Compound & Symmetry & Method & Enthalpy of formation [eV atom⁻¹] \\
\hline
PdC10N2H8Br2Cl2 & #2 & r²SCAN+rVV10 & -0.10 \\
CeGa6 & P4/nbm & r²SCAN & -0.37 \\
ScMnNi & #74 & r²SCAN & -0.35 \\
ScFe4Si2 & #58 & r²SCAN & -0.39 \\
Ca3SbO6 & #148 & r²SCAN & -2.53 \\
Ca2ScTaO6 & #11 & r²SCAN & -3.48 \\
Ag2Cu3F8 & P-1 & r²SCAN+U & -1.64 \\
Ni12SiB5 & #71 & r²SCAN & -0.30 \\
Nb8PdGe2Sb4 & #121 & r²SCAN & -0.42 \\
Rb3K2CuAs2 & #166 & r²SCAN+rVV10 & -0.46 \\
Fe2P2O7 & C2/m & r²SCAN+U & -2.22 \\
YIn(AsO4)2 & #119 & r²SCAN & -2.08 \\